## tetragonal LiZrCoPb in No. 131
r2SCAN meta-GGA results
mean density of states in a window of roughly ±0.4 eV centred on EF: 0.329 states/eV per atom
spin polarization near the Fermi level: -23.35 %
largest atomic spin magnetic moment: 1.196 μ_B
relative energy vs. F-43m ordering: 152.4 meV/atom

## cubic In4Sn4Bi3Sb in No. 215
AM05 results
remark: doubtful
mean density of states in a window of roughly ±0.4 eV centred on EF: 0.316 states/eV per atom

## Co5Ga6 in Immm, -1% uniaxial strain along [100]
DFT (PBEsol) results
mean density of states in a window of roughly ±0.4 eV centred on EF: 0.548 states/eV per atom
strain energy Es: 0.973 meV/atom
axial stress under uniaxial loading (tensile positive): -2.419 GPa

## cubic Mo4Au3O12 in No. 204, +2% biaxial strain in the (001) plane
r2SCAN meta-GGA results
mean density of states in a window of roughly ±0.4 eV centred on EF: 0.289 states/eV per atom
strain energy Es: 12.54 meV/atom
mean in-plane normal stress in the tension-positive convention: 8.405 GPa

## monoclinic Zr4Ta2SiC4 in No. 12, at 2 GPa
HSE06 hybrid DFT results
mean density of states in a window of roughly ±0.4 eV centred on EF: 0.269 states/eV per atom

## monoclinic YSc5SiSe3S2 in No. 8
DFT (PBEsol) results
mean density of states in a window of roughly ±0.4 eV centred on EF: 0.436 states/eV per atom

## orthorhombic CaCoCu4O6 in No. 25
MVS results
mean density of states in a window of roughly ±0.4 eV centred on EF: 0.457 states/eV per atom
spin polarization near the Fermi level: -24.55 %
largest atomic spin magnetic moment: 2.807 μ_B

## monoclinic WPO4F in No. 15
DFT (PBEsol) results
mean density of states in a window of roughly ±0.4 eV centred on EF: 0.700 states/eV per atom

## W18O49 in P2/m
HSE12 results
mean density of states in a window of roughly ±0.4 eV centred on EF: 0.144 states/eV per atom

## rhombohedral Co5Pt2Pd in No. 160, spins ferromagnetic
r2SCAN meta-GGA results
mean density of states in a window of roughly ±0.4 eV centred on EF: 0.877 states/eV per atom
spin polarization near the Fermi level: -66.65 %
largest atomic spin magnetic moment: 2.056 μ_B

## cubic PuAl3 in No. 221, +4.5% biaxial strain in the (001) plane, other dimensions held
vdW-DF-cx+SOC results
mean density of states in a window of roughly ±0.4 eV centred on EF: 1.194 states/eV per atom
largest atomic spin magnetic moment: 4.704 μ_B
magnitude of the largest atomic orbital magnetic moment: 2.052 μ_B

## orthorhombic Pd5Ga in No. 59
BLYP results
mean density of states in a window of roughly ±0.4 eV centred on EF: 0.893 states/eV per atom

## trigonal CsMnFeO6 in No. 162
DFT (PBEsol) results
remark: not the ground state
mean density of states in a window of roughly ±0.4 eV centred on EF: 0.439 states/eV per atom
spin polarization near the Fermi level: 26.52 %
largest atomic spin magnetic moment: 1.380 μ_B

## Ir2Ni12CuAg in Cmmm
r2SCAN meta-GGA results
mean density of states in a window of roughly ±0.4 eV centred on EF: 1.084 states/eV per atom
spin polarization near the Fermi level: -61.10 %
largest atomic spin magnetic moment: 0.783 μ_B

## orthorhombic Hf2AlO5 in No. 63, on the lattice of Ti2AlO5
HSE06 hybrid DFT results
mean density of states in a window of roughly ±0.4 eV centred on EF: 0.088 states/eV per atom

## monoclinic FeCoPd4Ni5 in No. 8, +3% biaxial strain in the (001) plane, other dimensions held
HSE06 hybrid DFT results
mean density of states in a window of roughly ±0.4 eV centred on EF: 0.324 states/eV per atom
spin polarization near the Fermi level: -32.63 %
largest atomic spin magnetic moment: 3.593 μ_B

## HfTi3Co2Au2 in Cm, at 10 GPa
DFT (PBEsol) results
mean density of states in a window of roughly ±0.4 eV centred on EF: 0.858 states/eV per atom

## As8O8Te3S in P4/mmm
SG4 results
mean density of states in a window of roughly ±0.4 eV centred on EF: 0.120 states/eV per atom

## monoclinic Ca4PtAg in No. 15, +2.4% biaxial strain in the (001) plane
DFT (PBEsol) results
mean density of states in a window of roughly ±0.4 eV centred on EF: 0.655 states/eV per atom
strain energy Es: 5.389 meV/atom
mean in-plane normal stress in the tension-positive convention: 1.343 GPa

## rhombohedral AlCo3 in No. 166
DFT (PBEsol) results
mean density of states in a window of roughly ±0.4 eV centred on EF: 1.351 states/eV per atom
spin polarization near the Fermi level: -61.84 %
largest atomic spin magnetic moment: 1.272 μ_B

## IrCuO4 in I41md
r2SCAN meta-GGA results
mean density of states in a window of roughly ±0.4 eV centred on EF: 0.556 states/eV per atom
G_VRH: 63.03 GPa
E_VRH: 172.4 GPa
c11: 430.3 GPa
c12: 59.86 GPa
c13: 155.0 GPa

## orthorhombic Hf4Pt4BiSb3 in No. 42
r2SCAN+D3(BJ) results
mean density of states in a window of roughly ±0.4 eV centred on EF: 0.537 states/eV per atom

## monoclinic AgSn2Se3 in No. 12, C2/m order
WC results
mean density of states in a window of roughly ±0.4 eV centred on EF: 0.367 states/eV per atom

## AgCr4MnSe8 in F-43m
SCAN+rVV10 results
mean density of states in a window of roughly ±0.4 eV centred on EF: 0.238 states/eV per atom
spin polarization near the Fermi level: 63.14 %
largest atomic spin magnetic moment: 4.276 μ_B

## Hf2ZrNbS8 in P3m1, -1.6% uniaxial strain along [1-100]
r2SCAN+D3(BJ) results
mean density of states in a window of roughly ±0.4 eV centred on EF: 0.211 states/eV per atom
strain energy Es: 2.635 meV/atom
axial stress under uniaxial loading (tensile positive): -2.358 GPa

## monoclinic Sn3Hg3S2Te4 in No. 6
MS-PBEl results
mean density of states in a window of roughly ±0.4 eV centred on EF: 0.290 states/eV per atom

## trigonal Sr3RuFe2O9 in No. 164, -0.5% biaxial strain in the (11-20) plane
DFT (PBEsol) results
mean density of states in a window of roughly ±0.4 eV centred on EF: 0.397 states/eV per atom
spin polarization near the Fermi level: 25.18 %
largest atomic spin magnetic moment: 2.761 μ_B
strain energy Es: 0.648 meV/atom
mean in-plane normal stress in the tension-positive convention: -1.634 GPa

## orthorhombic Sn3Si3C4Ge2 in No. 25
HSE06 hybrid DFT results
mean density of states in a window of roughly ±0.4 eV centred on EF: 0.105 states/eV per atom

## hexagonal PuFe2 in No. 194
PBEsol+SOC results
remark: doubtful: the cells may be in different spin or electronic states, so their differences needn't come from the stated change
mean density of states in a window of roughly ±0.4 eV centred on EF: 2.226 states/eV per atom

## VMo2TaSe8 in P3m1, +1.5% uniaxial strain along [11-20]
r2SCAN+rVV10 results
mean density of states in a window of roughly ±0.4 eV centred on EF: 0.200 states/eV per atom
spin polarization near the Fermi level: -7.33 %
largest atomic spin magnetic moment: 1.154 μ_B
strain energy Es: 2.176 meV/atom
axial stress under uniaxial loading (tensile positive): 2.161 GPa

## tetragonal MnCu14Sn in No. 123
HSE06 hybrid DFT results
mean density of states in a window of roughly ±0.4 eV centred on EF: 0.222 states/eV per atom
spin polarization near the Fermi level: 0.39 %
largest atomic spin magnetic moment: 4.384 μ_B

## trigonal Pt9LiAg2 in No. 164, +1.6% biaxial strain in the (0001) plane, other dimensions held
r2SCAN meta-GGA results
mean density of states in a window of roughly ±0.4 eV centred on EF: 0.769 states/eV per atom
strain energy Es: 10.88 meV/atom
mean in-plane normal stress in the tension-positive convention: 6.987 GPa